Simulation summary

1. L12 Pt3Sn (Pm-3m): r²SCAN+rVV10 density of states N(E) averaged over approximately EF ± 0.2 eV 0.278 states/eV per atom, average band velocity magnitude at EF 3.259 10⁵ m/s
2. InAlO3 (Pm-3m): DFT-PBEsol density of states N(E) averaged over approximately EF ± 0.2 eV 0.258 states/eV per atom, arithmetic mean of the Voigt and Reuss shear moduli 89.56 GPa, Hill Young's modulus EH 233.1 GPa, elastic tensor component C11 298.5 GPa, elastic tensor component C12 143.9 GPa, elastic tensor component C44 98.83 GPa
3. Ge2SbGaTe5 (P3m1), -1.5% biaxial strain in the (0001) plane: rev-vdW-DF2 density of states N(E) averaged over approximately EF ± 0.2 eV 0.333 states/eV per atom, energy difference ΔE with respect to the unstrained lattice 2.919 meV/atom, mean in-plane normal stress in the tension-positive convention -1.092 GPa
4. W2MoN3 (Immm), on the lattice of Hf2MoN3: DFT (LDA) density of states N(E) averaged over approximately EF ± 0.2 eV 0.782 states/eV per atom